DFT-r2SCAN run on Ru2NbIn in Fm-3m, #225 finished: modulus of rigidity = 111 GPa, Young's modulus E = 288 GPa